{"compound": "NbO₄Y", "space_group": "No. 13", "method": "GGA-PBEsol", "directional harmonic mean hole mass ⟨1/mh*⟩⁻¹ [m₀]": 1.701}
{"compound": "BaO₄Sr", "space_group": "No. 123", "system": "1:1 superlattice", "method": "rSCAN", "electron effective mass [m₀]": 0.57}
{"compound": "Cr₂N₆NbTi₂V", "space_group": "No. 164", "system": "2:2 superlattice", "method": "GGA-PBEsol", "ΔEf [eV per atom]": -1.22}
{"compound": "CHfNZr", "space_group": "No. 12", "system": "1:1 superlattice", "method": "r2SCAN+rVV10", "remark": "doubtful: it includes the strain energy of another functional's geometry", "ΔEf [eV per atom]": -1.67}
{"compound": "NbSSe", "space_group": "No. 8", "method": "LDA", "remark": "doubtful: it includes the strain energy of another functional's geometry", "ΔEf [eV per atom]": -1.06}
{"compound": "Ga₂LaPd₂", "space_group": "No. 129", "method": "GGA-PBE", "density [g cm⁻³]": 8.146, "mean distance to the closest neighbouring atom [Å]": 2.702, "lattice parameter a [Å]": 4.435, "c lattice constant [Å]": 10.18, "average distance between Ga and its 4 nearest neighbours [Å]": 2.559}
{"compound": "MgP₂V", "space_group": "No. 194", "method": "GGA-PBE", "near-Fermi-level density of states (DOS, window half-width ≈ 0.4 eV) [states/eV per atom]": 0.413, "spin polarisation in the vicinity of the Fermi level [%]": -18.03, "largest on-site spin moment [μB]": 0.675}
{"compound": "H2Cd2O2BrCl", "space_group": "P3m1", "system": "2 + 2 superlattice", "method": "GGA-PBEsol", "V/N [Å3/atom]": 15.4}